Computed values

D019 YAl₃ [No. 194], Zn incorporated on the Al sublattice, substitution level 1/18 by GGA-PBEsol => cell parameter a 6.204 Å, cell length c 4.588 Å, mean distance between the dopant and its 12 nearest neighbours 2.981 Å, change in average atomic volume -0.560 %